Task: estimate the r2SCAN meta-GGA result for Ag5Al6 (space group C2/m).
Answer: cell length a 9.313 Å, unit-cell edge length b 2.868 Å, lattice constant c 13.53 Å, density 6.443 g/cm³, average nearest-neighbour interatomic distance 2.762 Å and interaxial angle β in the conventional cell 90.64 degrees

Task: estimate the HSE06+D3 result for S3SeSnTi (space group Pm, no. 6).
Answer: cell length a 6.078 Å, unit-cell edge length b 3.562 Å, lattice constant c 12.43 Å, density 4.216 g/cm³, average nearest-neighbour interatomic distance 2.465 Å and interaxial angle β in the conventional cell 90.14 degrees

Q: What does GGA-PBEsol give for MgGdIn (space group P-62m)?
A: The cell length a is 7.499 Å and the lattice constant c is 4.660 Å.

Q: What does r2SCAN meta-GGA give for CFLaO3 (space group P-62m, no. 189)?
A: The cell length a is 7.245 Å, the lattice constant c is 4.924 Å, the density is 4.851 g/cm³, the average nearest-neighbour interatomic distance is 1.655 Å and the mean C–neighbor distance (3 nearest neighbors) is 1.289 Å.

Q: What does r2SCAN meta-GGA give for O(N) in Fe7InN2 (space group Fm-3m, no. 225) (substituted fraction x = 1/8)?
A: The cell length a is 7.694 Å, the average of the 6 shortest interatomic distances from the doping site is 1.959 Å and the relative change in volume per atom is 0.130 %.

Q: What does r2SCAN meta-GGA give for Nb(Sn) in L12 Ni3Sn (substituted fraction x = 1/8)?
A: The cell length a is 3.681 Å, the average of the 12 shortest interatomic distances from the doping site is 2.567 Å and the relative change in volume per atom is -0.575 %.

Task: estimate the r2SCAN meta-GGA result for Lu(Nb) in IrNb (space group P4/mmm, no. 123) (12.5% Lu-doped).
Answer: cell length a 2.921 Å, lattice constant c 3.795 Å, average of the 12 shortest interatomic distances from the doping site 2.906 Å and relative change in volume per atom 2.185 %

Q: What does r2SCAN meta-GGA give for InZr5 (space group Cmmm, no. 65)?
A: The cell length a is 4.473 Å, the unit-cell edge length b is 13.77 Å, the lattice constant c is 4.436 Å, the density is 6.940 g/cm³, the average nearest-neighbour interatomic distance is 3.150 Å and the shortest nearest-neighbor distance is 3.150 Å.

Task: estimate the GGA-PBEsol result for CrMn2Si (space group P4/mmm, no. 123).
Answer: cell length a 2.784 Å, lattice constant c 5.486 Å, density 7.419 g/cm³, average nearest-neighbour interatomic distance 2.398 Å and shortest nearest-neighbor distance 2.396 Å

Task: estimate the r2SCAN meta-GGA result for TiVN (space group P21/c).
Answer: cell length a 5.011 Å, unit-cell edge length b 4.609 Å, lattice constant c 5.831 Å, density 5.564 g/cm³, average nearest-neighbour interatomic distance 2.017 Å and interaxial angle β in the conventional cell 90.21 degrees

Task: estimate the r2SCAN meta-GGA result for Sn substituting for Sb in RaCa2Sb2 (space group P-3m1) (1 in 12).
Answer: cell length a 5.243 Å, lattice constant c 8.559 Å, average of the 4 shortest interatomic distances from the doping site 3.211 Å and relative change in volume per atom 0.351 %

Task: estimate the HSE06 hybrid DFT result for GeN2OTi (space group Cc, no. 9).
Answer: cell length a 9.764 Å, unit-cell edge length b 5.990 Å, lattice constant c 5.244 Å, density 3.563 g/cm³, average nearest-neighbour interatomic distance 1.795 Å and interaxial angle β in the conventional cell 90.07 degrees